Computed values

rev-vdW-DF2 run on reaction Al(CH3)2Cl* → Al(CH3)Cl* + CH3* on Al-terminated RuAl(100) precovered with 3.1 (Cp) per nm², 1.61 nm² surface supercell (remark: this method missed its lab check on clean surfaces' barriers; the saddle has no imaginary mode on a rigid slab; any barrier to entering the layer is left out) finished: ETS relative to the gas-phase reactant = 0.37 eV
RPBE//rev-vdW-DF2 run on the reaction Ru(Me-amd)2(CO)2* → Ru(Me-amd)2(CO)* + CO* on Ru(10-15) precovered with 1.8 Me-amd per nm², 1.69 nm² cell, Me-amd: N,N'-dimethylacetamidinate (remark: any barrier to entering the layer is left out) finished: ETS relative to the gas-phase reactant = 1.70 eV